With GGA-PBE, we obtain for a (001) slab of cubic SrSi2 (P4_332) (8.2 Å thick film) a vacuum work function of 3.58 eV.
Calculations on a (100) slab of monoclinic Zr5C2N3 (C2/m) (10.9 Å thick film) with GGA-PBEsol yield a vacuum work function of 2.61 eV.